PBEsol predicts that Cu₂La₆SiGeSe₁₄ (No. 143) (-2.4% [11̄00] uniaxial strain) has an E(ε) − E(0) of 3.547 meV per atom and a uniaxial stress σ (positive in tension) of -1.930 GPa.
PBEsol+SOC gives NaOsF₆ (sodium osmium fluoride) (No. 166) a net magnetization of 0.4 μ_B/atom.